RPBE+D4 predicts that C diffusion along the coincidence interface of Ru(0001) with two sheets of graphene (cell matching 13:16, misorientation 13.9°, strain on graphene -1%/-1%) (remark: the same calculation in r2SCAN missed its lab check; an idealized interface; its electronic state is unsure; its dispersion energy is unsure) has an energy of substitutional C relative to the lowest-energy C configuration there of 0.86 eV and an energy of interstitial C above the most favourable C configuration there of 0.00 eV.